tetragonal Co1 Ir2 Ni1 [P4/mmm, No. 123] by PBEsol (remark: doubtful: the cell and its end members may not have kept one structure) -> energy relative to the composition-weighted average of CoIr3 and CoNi3 in their Pm-3m forms 30.82 meV/atom